Computed values

Task: estimate the r²SCAN+D3(BJ)-ATM+SOC result for Ge substituting for As in Ta4C2SbAs (space group P-6m2) (1 in 4).
Answer: electronic density of states near the Fermi level (within about 0.4 eV) 0.344 states/eV per atom